Calculated properties

With r2SCAN, we obtain for ThSF2 (Pmmn) a formation energy of -3.67 eV per atom.

With r2SCAN, we obtain for Fr₂KPdF₆ (#139) a net magnetic moment μ of 0.00 μB/atom.